First-principles data

| Compound | Space group | Case | Method | Remark | Configurational energy (Fmm2 ordering taken as zero) [meV/atom] |
|---|---|---|---|---|---|
| Li2CdSiS2Se2 | Pc, monoclinic | - | MS2 | doubtful: it includes the strain energy of another functional's geometry | -2.844 |
| Cu2ZnTiS2Se2 | Aem2 | - | hybrid DFT (HSE06) | doubtful: it includes the strain energy of another functional's geometry | 82.96 |
| Ag2CdSiSe2Te2 | Pc, monoclinic | - | DFT (PBEsol) | - | -7.386 |
| Cu2CdSnS2Se2 | C2, monoclinic | - | DFT (r2SCAN) | - | 2.130 |
| Ir-Cu-Ni compound Ir4CuNi3 | P-1, triclinic | - | TM | doubtful: it includes the strain energy of another functional's geometry | -1.548 |
| ordered Cd0.5Zn0.5Se0.25Te0.75 | Fmm2, orthorhombic | C2 ordering | PET-OMat-S+D3(BJ) (machine-learned potential) | - | 0.175 |
| Ag-Au-Al compound AgAuAl | Cmmm, orthorhombic | - | TM | doubtful: it includes the strain energy of another functional's geometry | 13.55 |
| Zr4N4AtI3 | Amm2 | - | PET-MAD-S 1.6+D3(BJ) (machine-learned potential) | - | -0.706 |
| ordered In0.5Ga0.5Te0.75S0.25 | Cmcm, orthorhombic | - | vdW-DF2 | doubtful: it includes the strain energy of another functional's geometry | -1.915 |
| hafnium nickel bismuth antimonide (Hf4Ni4BiSb3) | Pmm2, orthorhombic | - | HSE06+D3(BJ) | doubtful: it includes the strain energy of another functional's geometry | -0.241 |
| Ag2SbGaTe4 | Aem2 | - | DFT (PBEsol) | - | 30.55 |
| ordered AgSn0.5Si0.5Te2 | P1, triclinic | - | DFT (r2SCAN) | doubtful: it includes the strain energy of another functional's geometry | 55.11 |
| Zr2Ti2Si3GeTe4 | Pm | - | hybrid DFT (HSE06) | doubtful: it includes the strain energy of another functional's geometry | 5.155 |
| ordered ZrNBr0.25Cl0.25I0.5 | C2, monoclinic | - | r²SCAN+D3(BJ) | - | -8.900 |
| Mn3Al3SiGe2 | Aem2, orthorhombic | - | hybrid DFT (HSE06) | - | -2.289 |
| Ag2HgSiSe2Te2 | Cm, monoclinic | Cm-ordered, unlike-pair fraction 58% | DFT-LDA | doubtful: it includes the strain energy of another functional's geometry | -4.196 |
| Li2HgSiS2Se2 | C2, monoclinic | - | DFT (r2SCAN) | - | 2.038 |
| Ag2HgGeS2Te2 | C2, monoclinic | - | DFT (r2SCAN) | - | -7.599 |